Compound & System & Functional & Remark & C_Q (e²qQ/h) of ²H [MHz] & η (EFG) \\
\hline
glassy In$_{2}$O$_{3}$ & H atom (of a hydroxyl; nearest O at 1.028 and 1.56 Å; its O has In at 2.20 Å (which has 5 O), In at 2.27 Å (4 O), In at 2.27 Å (6 O)) at interstitial H (charge -1; as a hydroxyl; nearest metals In at 2.5 Å, In at 2.6 Å, In at 2.8 Å, In at 2.9 Å and In at 3.3 Å) & DFT-r2SCAN & such values missed their lab check, which had only other elements; a learned potential made the glass; it may ionize in a larger cell; metals trap two of the electrons, and in HSE06 such forms are almost never as stable as charge +1 & 0.144 & 0.05 \\
amorphous Ga-Zn oxide (Ga:Zn = 5:1) & H atom (of a hydroxyl; nearest O at 1.001 and 1.61 Å; its O has Ga at 1.90 Å (which has 4 O), Ga at 2.01 Å (5 O)) at interstitial H (charge -1; as a hydroxyl; nearest metals Ga at 2.3 Å, Ga at 2.4 Å, Ga at 2.6 Å, Zn at 2.7 Å and Ga at 3.1 Å) & LAK on r²SCAN geometries & such values missed their lab check, which had only other elements; a learned potential made the glass; metals trap two of the electrons & 0.183 & 0.11 \\
amorphous multicomponent oxide with In, Ga and Zn cations in a mole ratio of 3:1:2 & H atom (neighbours Zn at 1.62 Å (which has 3 O), In at 2.07 Å (5 O); nearest O at 2.64 and 2.76 Å) at an O vacancy holding one H (charge -1; as H on metal; the missing O was bonded to 1 In, 1 Ga and 2 Zn; nearest metals Ga at 2.0 Å, Zn at 2.1 Å, Zn at 2.1 Å, In at 2.5 Å and Ga at 3.3 Å) & DFT-r2SCAN & such values missed their lab check, which had only other elements; a learned potential made the glass; it may ionize in a larger cell; metals trap two of the electrons, and in HSE06 such forms are almost never as stable as charge +1 & 0.067 & 0.15 \\
amorphous indium-gallium oxide (1:5 In:Ga) & H atom (of a hydroxyl; nearest O at 0.984 and 1.70 Å; its O has Ga at 1.98 Å (which has 5 O), In at 2.11 Å (4 O)) at interstitial H (charge -1; as a hydroxyl; nearest metals Ga at 2.4 Å, In at 2.6 Å, Ga at 2.6 Å, Ga at 2.9 Å and In at 3.2 Å) & DFT-r2SCAN & such values missed their lab check, which had only other elements; a learned potential made the glass; metals trap two of the electrons, and in HSE06 such forms are almost never as stable as charge +1; includes a lasting rearrangement of the glass & 0.229 & 0.08 \\